Simulation summary

wurtz-stannite Cu2HgSiS4, point defect Au_Hg, site fraction 1/4 by mBJ → calculated largest E_g near the Fermi energy 1.086 eV, calculated gap between the highest occupied and lowest unoccupied levels 0.000 eV
Ga2TeS, neutral S vacancy in a sheet, 48-atom cell by HSE06 hybrid DFT → calculated largest E_g near the Fermi energy 1.278 eV, calculated gap between the highest occupied and lowest unoccupied levels 1.278 eV
monoclinic PdSnS4 (No. 12), point defect Sn_Pd⁰, 36-atom host supercell by DD-PBE0 → calculated largest E_g near the Fermi energy 1.048 eV, calculated gap between the highest occupied and lowest unoccupied levels 1.048 eV
In8PAs6Sb (Fmm2), Al substituting for In (next to 2 As, 1 P and 1 Sb), 1 in 16 by Hartree-Fock+SOC → calculated largest E_g near the Fermi energy 5.985 eV, calculated gap between the highest occupied and lowest unoccupied levels 5.985 eV
monoclinic MgV2O6 (magnesium metavanadate) (No. 12), point defect Br_O (2-fold site), site fraction 1/36 by HISS (remark: doubtful: this method may have relaxed the cell to another structure than the given one) → calculated largest E_g near the Fermi energy 3.605 eV, calculated gap between the highest occupied and lowest unoccupied levels 3.605 eV
Hg3ZnS2Se2 (Cmm2), Bi substituting for Zn, 1 in 4 by v2-sregTM → calculated largest E_g near the Fermi energy 0.496 eV, calculated gap between the highest occupied and lowest unoccupied levels 0.000 eV
rhombohedral In4Ga3P6As (No. 160), point defect Ge_P (site 1 of 6), site fraction 1/18 by HSE06 hybrid DFT (remark: doubtful) → calculated largest E_g near the Fermi energy 1.042 eV, total magnetization of the cell 0.000 μB, highest spin magnetic moment among all atomic sites 0.000 μB
rhombohedral Ga2AlB2As5 (No. 160), point defect Ge_Ga (site 2 of 2), site fraction 1/6 by HSE06 hybrid DFT → calculated largest E_g near the Fermi energy 0.692 eV, calculated gap between the highest occupied and lowest unoccupied levels 0.000 eV
rhombohedral NiPtO3 (No. 148), point defect S_O, site fraction 1/24 by HSE06 hybrid DFT (remark: not the ground state) → calculated largest E_g near the Fermi energy 2.798 eV, calculated gap between the highest occupied and lowest unoccupied levels 2.798 eV, total magnetization of the cell 16 μB, highest spin magnetic moment among all atomic sites 1.737 μB
trigonal ScGaN2 (No. 156) by HSE06 hybrid DFT → calculated largest E_g near the Fermi energy 3.392 eV, calculated gap between the highest occupied and lowest unoccupied levels 3.392 eV
monoclinic Cr3Mn3O8 (No. 12), point defect Ta_Cr (site 1 of 2), site fraction 1/6 by HISS (remark: not the ground state) → calculated largest E_g near the Fermi energy 2.658 eV, calculated gap between the highest occupied and lowest unoccupied levels 2.658 eV, total magnetization of the cell 45 μB, highest spin magnetic moment among all atomic sites 4.383 μB
Mo4Se7S (R3m), I substituting for Se (site 3 of 3), 1 in 14 by DFT-LDA → calculated largest E_g near the Fermi energy 0.512 eV, calculated gap between the highest occupied and lowest unoccupied levels 0.000 eV